Relaxed structures from a DFT study of Ni on Al's site in LaAlO3 (R-3c)

They can include metastable forms and reference structures, such as a clean host or a free molecule. Learned potentials proposed many of the starting structures, and made any amorphous part.

A periodic cell (Al31La32NiO96, charge -1, net moment 2 μB), relaxed in HSE06:
160
Lattice="0 0 -13.1112 0 -12.3987 4.3704 -10.7376 6.1994 4.3704" pbc="T T T"
O -1.239 -7.132 -9.835
La -2.681 -4.644 -9.834
O -0.191 -4.648 -9.831
O -3.919 -2.497 -9.814
O -1.239 -2.161 -9.841
La -5.36 0.005 -9.833
O -2.866 -0.003 -9.828
La -0.009 0.005 -9.833
Al -2.688 -7.725 -8.724
Al 0 -3.099 -8.741
Al -2.684 1.55 -8.741
O -1.448 -3.696 -7.652
O -6.81 0.598 -7.661
O -4.124 0.933 -7.656
O -1.431 -8.69 -7.642
O -4.126 -8.327 -7.612
O -2.476 -6.192 -7.644
O -4.13 -4.052 -7.645
O -5.179 -1.555 -7.644
La -8.047 -1.55 -7.647
La -2.685 -1.539 -7.648
O -1.434 0.615 -7.65
O -9.49 0.959 -7.643
O -7.849 3.101 -7.649
La -5.36 3.095 -7.648
O -9.497 5.24 -7.641
Al -5.368 -9.296 -6.552
Al -8.048 -4.65 -6.553
Al -2.684 -4.649 -6.556
Al -5.371 0.002 -6.559
Al 0 -0.003 -6.559
Al -8.053 4.65 -6.556
O -1.245 -10.232 -5.455
O -3.935 -9.914 -5.462
La -2.684 -7.76 -5.463
O -0.19 -7.744 -5.467
O -3.921 -5.603 -5.46
O -6.595 -5.252 -5.475
O -1.239 -5.247 -5.466
O -8.242 -3.099 -5.463
La -5.374 -3.093 -5.461
O -2.892 -3.107 -5.467
O -1.242 -0.972 -5.5
O -6.618 -0.938 -5.464
O -9.297 -0.605 -5.463
O -3.938 -0.609 -5.469
La -8.056 1.546 -5.464
O -5.586 1.564 -5.502
O -9.289 3.698 -5.46
O -5.569 -7.755 -5.446
O -9.256 -5.603 -5.439
La -2.684 1.55 -5.409
Al -10.715 -6.208 -4.354
Al -5.369 -6.2 -4.37
Al 0 -6.2 -4.371
Al -2.681 -1.574 -4.387
Al -8.053 -1.55 -4.37
Al -5.392 3.109 -4.387
O -2.503 -9.296 -3.283
La -0.009 -9.304 -3.278
O -4.129 -7.138 -3.27
O -6.817 -6.797 -3.281
O -1.45 -6.802 -3.297
O -5.178 -4.651 -3.28
La -2.688 -4.655 -3.277
La -8.05 -4.646 -3.277
O -6.809 -2.495 -3.278
O -1.431 -2.532 -3.295
O -9.488 -2.161 -3.277
O -4.13 -2.167 -3.276
O -2.45 -0.084 -3.333
La -10.732 -0.007 -3.28
O -7.864 -0.001 -3.277
La -5.348 0.013 -3.26
La -0.022 0.012 -3.26
O -9.511 2.153 -3.266
O -4.221 2.162 -3.329
O -6.851 2.504 -3.302
O -10.538 4.655 -3.295
O -10.521 -4.663 -3.239
Al -2.682 -7.748 -2.188
Al -10.735 -3.101 -2.182
Al -5.372 -3.104 -2.183
Ni -2.684 1.55 -2.185
Al -8.059 1.551 -2.188
O -0.185 -10.858 -1.095
O -3.923 -8.682 -1.092
O -6.609 -8.339 -1.1
O -1.218 -8.341 -1.135
O -8.257 -6.2 -1.092
La -5.36 -6.198 -1.091
O -2.869 -6.196 -1.096
La -0.001 -6.194 -1.094
O -6.616 -4.059 -1.098
O -1.24 -4.043 -1.087
O -9.296 -3.697 -1.08
O -3.928 -3.71 -1.096
O -5.59 -1.579 -1.072
O -0.185 -1.559 -1.096
La -8.059 -1.55 -1.094
La -2.684 -1.525 -1.111
O -9.298 0.607 -1.088
O -6.622 0.941 -1.1
La -10.732 3.099 -1.093
O -8.246 3.097 -1.089
La -5.346 3.088 -1.11
O -3.978 0.528 -1.034
Al -8.054 -4.649 0.001
Al -2.684 -4.649 0
Al -5.388 -0.015 0.017
Al -8.053 4.65 0
O -1.391 -9.826 1.034
La -2.685 1.55 1.038
La -2.684 -7.774 1.11
La -8.057 -7.743 1.093
O -5.184 -7.74 1.096
O -6.812 -5.59 1.094
O -1.441 -5.589 1.096
O -9.489 -5.255 1.094
O -4.128 -5.256 1.087
O -7.851 -3.098 1.092
La -5.368 -3.105 1.093
O -2.5 -3.103 1.096
La -0.009 -3.101 1.091
O -9.5 -0.953 1.095
O -4.151 -0.958 1.135
O -6.824 -0.596 1.094
O -1.446 -0.617 1.093
O -10.534 1.538 1.101
La -8.05 1.558 1.091
O -5.184 1.559 1.095
O -6.81 3.715 1.1
O -9.492 4.041 1.09
Al -5.371 -6.194 2.188
Al -2.687 -1.551 2.188
Al -8.053 -1.55 2.185
Al -10.735 3.095 2.183
O -1.148 -11.461 3.329
La -0.021 -9.312 3.26
O -2.919 -9.215 3.333
O -6.614 -7.141 3.28
O -9.297 -6.815 3.271
O -3.938 -6.767 3.296
La -8.056 -4.658 3.28
O -5.573 -4.638 3.27
O -9.282 -2.503 3.276
O -6.606 -2.146 3.275
O -8.256 -0.002 3.278
O -6.617 2.156 3.277
O -9.295 2.491 3.277
La -8.05 4.644 3.277
Al -10.718 -3.084 4.354
Al -5.368 -3.099 4.371
Al -8.053 1.55 4.37
O -10.517 -1.52 5.442
O -7.86 -6.197 5.459
La -5.374 -6.198 5.464
O -9.485 -4.041 5.471
O -6.808 -3.706 5.458
Al -10.734 0.004 6.553

A periodic cell (Al31La32NiO96, net moment 1 μB), relaxed in HSE06:
160
Lattice="0 0 -13.1112 0 -12.3987 4.3704 -10.7376 6.1994 4.3704" pbc="T T T"
Al -2.679 -1.551 -10.924
O -0.172 -4.631 -9.867
O -2.847 0.022 -9.866
O -1.24 -7.12 -9.797
La -2.683 -4.644 -9.834
O -3.918 -2.459 -9.797
O -1.236 -2.149 -9.832
La -5.361 0.006 -9.833
O -6.6 2.186 -9.805
Al -2.679 -7.738 -8.731
Al -0.007 -3.103 -8.735
Al -2.684 1.55 -8.741
O -1.444 -8.721 -7.658
O -1.465 -3.737 -7.689
La -2.685 -1.547 -7.65
O -6.821 0.575 -7.668
O -4.138 0.907 -7.691
La -5.371 3.097 -7.655
O -2.511 -6.227 -7.612
La 0.001 -6.207 -7.646
O -4.139 -4.063 -7.645
O -5.193 -1.579 -7.606
O -1.451 0.599 -7.638
O -7.882 3.066 -7.613
O -9.497 5.223 -7.633
Al -2.684 -4.65 -6.556
Al -5.376 0.004 -6.562
Al -8.053 4.65 -6.556
Al -8.044 -4.654 -6.55
Al -0.007 0.004 -6.544
O -3.918 -9.898 -5.473
La -8.04 -7.755 -5.463
La -2.684 -7.752 -5.461
O -5.527 -7.726 -5.505
O -0.175 -7.72 -5.505
O -6.577 -5.238 -5.481
O -1.229 -5.236 -5.467
La -10.732 -3.108 -5.457
O -8.212 -3.078 -5.494
La -5.369 -3.092 -5.465
O -2.858 -3.072 -5.499
O -9.295 -0.602 -5.468
O -3.924 -0.578 -5.453
La -8.064 1.549 -5.468
O -5.574 1.59 -5.54
O -1.231 -10.206 -5.42
O -9.236 -5.577 -5.399
O -3.904 -5.562 -5.422
O -6.607 -0.906 -5.43
O -1.242 -0.907 -5.416
O -9.286 3.737 -5.414
Al -5.362 -6.196 -4.376
Al 0 -6.2 -4.371
Al -2.69 -1.561 -4.38
Al -8.053 -1.55 -4.37
Al -5.403 3.112 -4.395
Al -10.703 -6.212 -4.346
La -0.008 -9.305 -3.278
O -4.133 -7.15 -3.28
O -6.821 -6.836 -3.326
O -1.451 -6.84 -3.314
La -2.686 -4.655 -3.277
La -8.043 -4.649 -3.273
O -6.812 -2.498 -3.273
O -1.452 -2.498 -3.269
O -9.499 -2.194 -3.311
O -4.129 -2.179 -3.314
La -5.374 0.008 -3.283
La -0.001 -0.003 -3.253
O -9.529 2.138 -3.26
O -4.238 2.145 -3.33
O -6.87 2.478 -3.342
La -8.066 4.655 -3.278
O -2.522 -9.321 -3.246
O -10.533 -4.69 -3.201
O -5.197 -4.668 -3.244
O -7.894 -0.021 -3.247
O -2.49 -0.014 -3.228
O -10.58 4.627 -3.236
Al -2.689 -7.748 -2.188
Al -10.73 -3.104 -2.178
Al -5.362 -3.09 -2.185
Ni -2.684 1.55 -2.185
Al -8.063 1.554 -2.191
La -2.696 -10.833 -1.073
O -0.174 -10.823 -1.112
O -3.929 -8.648 -1.067
O -1.24 -8.35 -1.09
O -6.609 -8.323 -1.107
La -10.736 -6.197 -1.086
O -8.225 -6.165 -1.128
La -5.366 -6.189 -1.095
O -2.853 -6.172 -1.13
La -0.001 -6.197 -1.093
O -6.598 -4.001 -1.053
O -1.23 -4.013 -1.053
O -9.285 -3.675 -1.073
O -3.914 -3.687 -1.097
La -8.05 -1.545 -1.094
O -5.531 -1.515 -1.125
La -2.665 -1.542 -1.091
O -0.151 -1.539 -1.117
O -3.883 0.627 -1.055
O -6.59 0.961 -1.114
La -10.734 3.107 -1.091
O -8.224 3.123 -1.125
O -9.278 0.636 -1.048
Al -8.053 -4.641 0.005
Al -2.684 -4.65 0
Al -5.383 -0.002 0.007
Al -8.053 4.65 0
O -1.485 -9.926 1.055
O -5.218 -7.76 1.117
La -2.704 -7.757 1.091
O -6.823 -5.596 1.098
O -1.455 -5.612 1.097
O -9.507 -5.286 1.064
O -4.139 -5.286 1.053
O -7.875 -3.121 1.135
La -5.368 -3.102 1.093
O -2.516 -3.127 1.13
La -0.002 -3.11 1.095
O -9.508 -0.964 1.095
O -4.129 -0.949 1.09
O -1.44 -0.651 1.067
O -6.825 -0.633 1.051
O -10.572 1.525 1.128
O -5.195 1.524 1.112
La -2.673 1.534 1.073
La -8.059 1.552 1.093
O -6.814 3.694 1.092
O -9.502 4.007 1.057
Al -5.374 -6.197 2.181
Al -0.007 -6.209 2.185
Al -8.053 -1.55 2.185
Al -10.733 3.097 2.189
Al -5.362 3.096 2.174
O -2.879 -9.285 3.228
O -5.535 -4.625 3.243
O -8.231 0.022 3.235
O -1.131 -11.444 3.33
La -5.367 -9.296 3.253
O -6.605 -7.107 3.313
O -9.292 -6.794 3.278
O -3.917 -6.801 3.269
La -8.047 -4.652 3.278
O -9.281 -2.467 3.319
O -6.599 -2.135 3.276
O -9.284 2.497 3.272
Al -10.723 -3.097 4.364
Al -5.369 -3.099 4.371
Al -8.053 1.542 4.365
O -4.127 -8.392 5.416
O -6.828 -3.736 5.418
O -9.509 0.902 5.423
O -7.882 -6.223 5.496
La -5.372 -6.207 5.461
O -9.516 -4.061 5.484
O -10.575 -1.584 5.495
La -8.056 -1.555 5.464

A periodic cell (Al31La32NiO96, charge +1), relaxed in HSE06:
160
Lattice="0 0 -13.1112 0 -12.3987 4.3704 -10.7376 6.1994 4.3704" pbc="T T T"
O -1.247 -2.161 -9.853
O -1.252 -7.13 -9.832
La -2.685 -4.661 -9.827
O -0.178 -4.648 -9.834
O -3.934 -2.494 -9.827
La -5.372 0.004 -9.831
O -2.856 -0.007 -9.846
La 0 0 -9.832
O -6.622 2.171 -9.83
La -8.039 4.633 -9.835
Al -0.001 -3.096 -8.746
O -1.439 -3.713 -7.657
O -4.116 0.932 -7.654
O -9.545 5.253 -7.667
O -1.426 -8.693 -7.65
O -2.502 -6.203 -7.646
La 0.001 -6.19 -7.647
O -4.124 -4.036 -7.641
O -5.183 -1.547 -7.65
La -2.685 -1.548 -7.64
O -6.804 0.622 -7.648
O -1.435 0.62 -7.647
O -7.88 3.113 -7.649
La -5.362 3.094 -7.647
Al -2.685 -4.649 -6.555
Al -5.368 0 -6.556
Al 0 0 -6.556
Al -0.008 -9.268 -6.534
O -1.244 -10.237 -5.477
O -3.932 -9.92 -5.468
O -5.545 -7.749 -5.463
La -2.693 -7.743 -5.456
O -0.189 -7.744 -5.458
O -3.937 -5.581 -5.458
O -6.632 -5.267 -5.467
O -1.248 -5.262 -5.467
La -10.73 -3.08 -5.464
O -8.239 -3.115 -5.456
La -5.36 -3.096 -5.464
O -2.861 -3.098 -5.458
La -0.001 -3.098 -5.471
O -6.62 -0.938 -5.464
O -1.25 -0.932 -5.458
O -9.304 -0.624 -5.466
O -3.932 -0.614 -5.46
La -8.055 1.545 -5.461
O -5.555 1.549 -5.465
O -9.301 3.726 -5.474
Al -2.681 -10.85 -4.376
Al -5.372 -6.2 -4.37
Al 0 -6.199 -4.37
Al -8.054 -1.553 -4.371
Al -2.682 -1.547 -4.365
Al -5.369 3.1 -4.37
O -2.5 -9.297 -3.285
O -4.126 -7.132 -3.27
O -6.82 -6.818 -3.286
O -1.438 -6.81 -3.277
O -10.517 -4.688 -3.303
La -2.69 -4.65 -3.28
La -8.033 -4.646 -3.277
O -5.196 -4.65 -3.28
O -6.804 -2.477 -3.273
O -1.426 -2.478 -3.261
O -9.497 -2.178 -3.28
O -4.117 -2.167 -3.279
O -7.877 -0.001 -3.282
La -5.38 -0.005 -3.285
O -2.498 0.003 -3.263
La 0 0 -3.279
O -9.489 2.172 -3.278
O -4.13 2.163 -3.278
O -6.809 2.487 -3.281
La -8.055 4.649 -3.27
O -10.56 4.651 -3.282
Al -8.022 -7.758 -2.165
Al -2.684 -7.749 -2.184
Al -5.369 -3.1 -2.185
Al -8.054 1.55 -2.186
Al -2.715 1.558 -2.206
O -0.178 -10.85 -1.089
La -2.682 -10.848 -1.101
O -3.929 -8.687 -1.09
O -6.608 -8.362 -1.093
O -1.248 -8.372 -1.092
O -8.24 -6.202 -1.108
La -5.358 -6.195 -1.086
O -2.861 -6.199 -1.088
La -0.001 -6.208 -1.094
O -6.621 -4.032 -1.092
O -1.241 -4.021 -1.091
O -9.311 -3.722 -1.11
O -3.934 -3.722 -1.097
La -2.704 -1.553 -1.094
La -8.048 -1.549 -1.091
O -5.542 -1.549 -1.091
O -0.221 -1.511 -1.068
O -9.299 0.611 -1.094
O -3.918 0.619 -1.085
O -6.612 0.932 -1.1
O -8.237 3.097 -1.085
La -5.376 3.105 -1.094
Al -8.056 -4.652 -0.005
Al -2.683 -4.646 0
Al -5.365 0.001 -0.001
Ni 0 0 0
Al -8.057 4.65 0.005
O -1.437 -9.926 1.104
O -5.183 -7.749 1.095
La -2.683 -7.744 1.091
O -6.806 -5.586 1.09
O -1.434 -5.575 1.095
O -9.488 -5.268 1.087
O -4.118 -5.261 1.094
La -10.736 -3.101 1.101
O -7.877 -3.101 1.088
La -5.377 -3.103 1.094
O -2.499 -3.084 1.086
La -0.008 -3.119 1.093
O -9.49 -0.938 1.096
O -4.105 -0.932 1.096
O -6.801 -0.619 1.087
O -1.422 -0.561 1.066
O -10.548 1.545 1.087
La -8.044 1.543 1.086
O -5.193 1.549 1.092
O -6.805 3.721 1.098
O -9.494 4.038 1.106
Al -5.369 -6.2 2.186
Al 0 -6.199 2.185
Al -8.053 -1.55 2.184
Al -2.707 -1.572 2.206
Al -10.73 3.068 2.164
Al -5.369 3.1 2.185
O -1.193 -11.452 3.297
O -2.858 -9.313 3.278
O -6.622 -7.131 3.284
O -9.303 -6.819 3.277
O -3.933 -6.822 3.277
La -8.053 -4.652 3.269
O -5.554 -4.652 3.279
O -9.298 -2.486 3.287
O -6.614 -2.163 3.271
O -8.236 0.003 3.275
O -9.312 2.493 3.279
Al -2.682 -7.752 4.371
Al -10.736 -3.104 4.375
Al -5.369 -3.1 4.37
Al -8.056 1.552 4.37
La -2.698 -10.832 5.464
O -4.116 -8.371 5.46
O -7.882 -6.192 5.475
La -5.366 -6.203 5.461
O -9.491 -4.038 5.483
O -6.804 -3.705 5.457
O -10.56 -1.551 5.463
La -8.052 -1.538 5.456
O -9.486 0.93 5.461
Al -8.03 -4.627 6.534
O -9.316 -5.639 7.674

A periodic cell (Al31La32NiO96, charge +1), relaxed in HSE06:
160
Lattice="0 0 -13.1112 0 -12.3987 4.3704 -10.7376 6.1994 4.3704" pbc="T T T"
La 0.001 -3.111 -12.012
O -0.183 -4.654 -9.831
La -2.685 -4.641 -9.833
O -3.933 -2.478 -9.835
O -1.246 -2.164 -9.843
La -5.366 -0.001 -9.826
O -2.863 0 -9.837
Al -2.676 -7.718 -8.72
Al 0 -3.099 -8.741
Al -2.684 1.55 -8.741
Al -10.715 6.177 -8.72
O -1.44 -8.687 -7.663
O -1.436 -3.712 -7.651
La -2.683 -1.548 -7.657
La -5.369 3.098 -7.657
O -2.495 -6.194 -7.645
O -4.122 -4.038 -7.65
O -5.184 -1.552 -7.642
La -8.046 -1.544 -7.65
O -6.8 0.619 -7.642
O -1.434 0.619 -7.644
O -4.118 0.931 -7.649
O -7.867 3.097 -7.648
O -9.488 5.256 -7.643
Al -0.004 -9.3 -6.561
Al -2.684 -4.65 -6.556
Al -5.365 0.001 -6.551
Al -8.053 4.649 -6.556
La 0 -12.397 -5.455
O -1.25 -10.23 -5.464
O -3.934 -9.918 -5.469
La -8.045 -7.753 -5.463
O -5.545 -7.752 -5.468
La -2.686 -7.751 -5.455
O -0.184 -7.748 -5.47
O -3.932 -5.588 -5.461
O -6.621 -5.269 -5.469
O -1.246 -5.261 -5.462
La -10.724 -3.083 -5.463
O -8.229 -3.101 -5.463
La -5.378 -3.107 -5.471
O -2.874 -3.106 -5.467
O -6.617 -0.93 -5.459
O -9.307 -0.622 -5.467
La -8.056 1.546 -5.465
La -2.684 1.55 -5.465
O -5.54 1.556 -5.45
O -9.299 3.712 -5.457
O -1.258 -0.928 -5.448
O -3.928 -0.612 -5.45
Al -5.369 -6.2 -4.372
Al 0 -6.2 -4.37
Al -2.692 -1.581 -4.392
Al -8.053 -1.55 -4.371
O -2.506 -9.3 -3.275
La -0.002 -9.298 -3.287
O -4.123 -7.135 -3.27
O -6.807 -6.812 -3.284
O -1.435 -6.821 -3.277
O -10.565 -4.656 -3.291
La -2.683 -4.658 -3.279
La -8.05 -4.646 -3.276
O -5.185 -4.645 -3.282
O -6.8 -2.478 -3.275
O -1.443 -2.471 -3.277
O -9.489 -2.17 -3.282
O -4.11 -2.155 -3.276
La -10.728 0.007 -3.271
O -7.877 0.001 -3.279
La -5.382 -0.016 -3.279
O -2.463 0.039 -3.254
O -4.106 2.111 -3.252
O -9.485 2.169 -3.273
O -6.789 2.483 -3.281
O -10.561 4.652 -3.274
La -8.061 4.653 -3.279
Al -0.002 -12.396 -2.181
Al -2.685 -7.753 -2.181
Al -5.366 -3.097 -2.186
Al -0.001 -3.096 -2.185
Al -8.049 1.549 -2.185
Ni -2.684 1.55 -2.186
O -0.187 -10.847 -1.077
O -3.932 -8.689 -1.074
O -6.618 -8.355 -1.099
O -1.248 -8.377 -1.082
O -8.239 -6.197 -1.094
La -5.369 -6.188 -1.1
O -2.862 -6.202 -1.092
La -0.001 -6.195 -1.095
O -6.618 -4.028 -1.093
O -1.251 -4.026 -1.091
O -9.306 -3.719 -1.099
O -3.936 -3.72 -1.095
La -8.06 -1.555 -1.092
La -2.677 -1.569 -1.092
O -5.542 -1.537 -1.093
O -0.186 -1.535 -1.099
O -9.297 0.617 -1.087
O -3.878 0.602 -1.113
O -6.602 0.93 -1.101
La -10.732 3.099 -1.095
O -8.227 3.099 -1.094
La -5.389 3.103 -1.092
Al -5.391 -9.277 -0.022
Al -8.053 -4.649 -0.001
Al -2.684 -4.65 -0.001
Al -5.399 -0.009 0.02
Al -8.053 4.649 -0.001
O -1.491 -9.902 1.112
O -5.183 -7.764 1.098
La -2.692 -7.73 1.091
O -6.802 -5.587 1.091
O -1.432 -5.58 1.094
O -9.489 -5.262 1.096
O -4.117 -5.273 1.09
O -7.867 -3.1 1.089
La -5.367 -3.105 1.094
O -2.506 -3.098 1.091
O -9.493 -0.937 1.095
O -4.121 -0.923 1.081
O -6.814 -0.613 1.093
O -1.437 -0.61 1.073
O -5.181 1.548 1.076
La -2.684 1.55 1.093
O -10.561 1.551 1.095
La -8.064 1.555 1.099
O -6.801 3.717 1.093
O -9.488 4.028 1.089
Al -5.368 -6.203 2.184
Al -0.002 -6.202 2.185
Al -8.053 -1.55 2.185
Al -2.683 -1.546 2.18
Al -5.366 3.097 2.18
O -1.263 -11.41 3.251
O -2.905 -9.339 3.253
O -6.618 -7.128 3.281
O -1.259 -7.144 3.275
O -9.305 -6.817 3.276
O -3.925 -6.829 3.275
La -8.042 -4.654 3.27
O -5.545 -4.651 3.274
O -9.292 -2.487 3.276
O -6.613 -2.163 3.275
O -8.239 0 3.281
O -6.617 2.163 3.274
O -9.305 2.487 3.279
Al -10.706 -3.091 4.349
Al -5.368 -3.1 4.369
Al -8.053 1.549 4.371
O -4.11 -8.371 5.446
La -10.717 -6.203 5.461
O -7.879 -6.198 5.464
La -5.374 -6.198 5.465
O -9.504 -4.03 5.47
O -6.809 -3.717 5.456
O -10.564 -1.563 5.462
O -9.488 0.928 5.463
Al -8.057 -4.649 6.555
O -9.317 -5.583 7.651

A periodic cell (Al31La32NiO96, net moment 1 μB), relaxed in HSE06:
160
Lattice="0 0 -13.1112 0 -12.3987 4.3704 -10.7376 6.1994 4.3704" pbc="T T T"
O -1.227 -2.186 -9.877
O -0.177 -4.681 -9.79
O -3.907 -2.519 -9.811
La -5.367 -0.003 -9.827
O -2.853 -0.029 -9.793
La -0.002 0.001 -9.832
O -6.61 2.146 -9.829
Al -2.679 -7.736 -8.735
Al -5.362 -3.104 -8.736
Al 0 -3.1 -8.742
Al -2.684 1.55 -8.741
Al -8.052 1.557 -8.736
Al -10.731 6.189 -8.732
O -2.505 -6.173 -7.689
O -5.194 -1.524 -7.676
O -7.874 3.136 -7.688
La -5.366 3.099 -7.651
O -1.453 -8.663 -7.628
O -4.136 -4.019 -7.605
O -6.806 -3.693 -7.646
O -1.451 -3.684 -7.649
La -8.042 -1.542 -7.649
La -2.686 -1.54 -7.649
O -6.811 0.648 -7.605
O -1.444 0.644 -7.615
O -9.492 0.983 -7.634
O -4.126 0.955 -7.642
O -9.508 5.287 -7.611
Al -0.007 -9.303 -6.567
Al -2.684 -4.65 -6.556
Al -8.053 4.649 -6.556
Al -5.362 0.004 -6.545
O -1.242 -10.255 -5.471
O -3.925 -9.943 -5.497
La -2.682 -7.759 -5.463
O -3.917 -5.616 -5.463
O -6.605 -5.292 -5.5
O -1.233 -5.28 -5.507
La -5.373 -3.104 -5.464
O -6.605 -0.953 -5.46
O -1.241 -0.95 -5.459
O -9.288 -0.638 -5.497
O -3.915 -0.637 -5.485
La -8.048 1.543 -5.462
O -9.287 3.683 -5.464
O -5.538 -7.776 -5.428
O -0.174 -7.775 -5.437
O -8.22 -3.124 -5.43
O -2.863 -3.127 -5.424
O -5.532 1.53 -5.417
Al -5.368 -6.2 -4.37
Al -0.007 -6.195 -4.376
Al -8.053 -1.55 -4.371
Al -2.689 -1.564 -4.378
O -2.516 -9.27 -3.32
La -0.002 -9.296 -3.285
O -6.819 -6.783 -3.277
O -1.462 -6.78 -3.301
O -10.574 -4.63 -3.325
La -8.058 -4.643 -3.28
O -5.191 -4.619 -3.322
La -2.687 -4.645 -3.277
O -9.502 -2.147 -3.281
O -4.129 -2.128 -3.26
La -10.733 0.004 -3.278
O -7.886 0.024 -3.312
La -5.371 0.002 -3.253
O -2.486 0.048 -3.315
O -6.807 2.505 -3.272
O -10.568 4.676 -3.314
La -8.058 4.653 -3.277
O -4.141 -7.113 -3.235
O -6.818 -2.462 -3.244
O -1.455 -2.45 -3.245
O -9.501 2.192 -3.242
O -4.137 2.162 -3.227
Al -2.677 -7.745 -2.192
Al -5.377 -3.106 -2.18
Al -0.004 -3.089 -2.186
Al -8.058 1.547 -2.182
Ni -2.684 1.55 -2.186
O -1.203 -8.366 -1.172
O -0.154 -10.87 -1.07
La -2.664 -10.847 -1.074
O -3.905 -8.711 -1.08
O -6.599 -8.387 -1.131
O -8.232 -6.236 -1.054
La -5.361 -6.203 -1.095
O -2.848 -6.223 -1.061
O -6.614 -4.083 -1.108
O -1.241 -4.048 -1.095
O -9.295 -3.748 -1.137
O -3.927 -3.747 -1.125
La -8.064 -1.558 -1.093
La -2.694 -1.551 -1.088
O -0.176 -1.564 -1.059
O -9.3 0.593 -1.096
O -6.624 0.901 -1.119
La -10.734 3.099 -1.093
O -8.227 3.073 -1.055
La -5.371 3.078 -1.092
O -5.579 -1.61 -1.031
O -3.974 0.503 -1.037
Al -5.376 -9.289 -0.01
Al -8.054 -4.657 -0.006
Al -2.684 -4.65 -0.001
Al -5.397 -0.024 0.024
Al -8.053 4.649 -0.001
O -1.394 -9.803 1.036
O -7.88 -3.075 1.045
O -5.192 -7.735 1.058
La -2.674 -7.749 1.087
O -6.814 -5.566 1.127
O -1.442 -5.552 1.124
O -4.128 -5.252 1.094
O -9.496 -5.246 1.087
La -5.374 -3.109 1.097
O -2.52 -3.076 1.06
La -0.007 -3.097 1.094
O -9.512 -0.908 1.129
O -6.836 -0.587 1.104
O -1.464 -0.589 1.079
La -2.704 1.548 1.073
O -10.572 1.583 1.054
La -8.061 1.557 1.095
O -5.214 1.571 1.069
O -6.82 3.741 1.131
O -9.503 4.065 1.093
O -4.165 -0.934 1.171
Al -10.734 -6.196 2.182
Al -5.364 -6.21 2.185
Al -8.053 -1.55 2.185
Al -2.691 -1.554 2.191
Al -5.372 3.096 2.187
O -1.231 -11.461 3.226
O -9.286 -6.841 3.239
O -3.914 -6.85 3.244
O -6.594 -2.192 3.24
O -9.292 2.466 3.243
O -2.882 -9.347 3.314
O -6.603 -7.165 3.276
O -1.239 -7.171 3.259
La -8.045 -4.657 3.275
O -5.534 -4.683 3.315
La -2.681 -4.655 3.276
O -9.27 -2.513 3.265
La -10.732 0.009 3.272
O -8.226 -0.025 3.324
La -8.049 4.646 3.276
Al -10.709 -3.076 4.345
O -7.879 -6.173 5.424
O -10.527 -1.49 5.4
O -4.127 -8.349 5.458
La -10.735 -6.178 5.461
La -5.372 -6.199 5.462
O -9.482 -4.001 5.488
Al -10.729 0.006 6.549
Al -8.048 -4.647 6.551
O -9.299 -5.605 7.642
La -10.736 -3.102 7.622
